SevenNet-l3i5 (machine-learned potential) gives Hf1 In2 Mg1 O6 (R3) (-4.5% uniaxial deformation along [11-20], cell otherwise fixed) an E(ε) − E(0) of 21.36 meV per atom and a uniaxial tensile stress (negative in compression) of -12.45 GPa. r²SCAN gives Pb3 Se1 Sn1 Te3 (P4/mmm) ((001) plane strained biaxially by +1%) an E(ε) − E(0) of 2.536 meV per atom and an average in-plane stress (tensile positive) of 1.198 GPa. GGA-PBEsol predicts that La1 Nb1 O4 (I41/a) ((001) plane strained biaxially by +0.8%) has an E(ε) − E(0) of 1.365 meV per atom and an average in-plane stress (tensile positive) of 1.968 GPa. PET-OMat-S (machine-learned potential) predicts that Ge1 Si2 (I41/amd) ((001) plane strained biaxially by +0.8%) has an E(ε) − E(0) of 1.216 meV per atom and an average in-plane stress (tensile positive) of 1.132 GPa.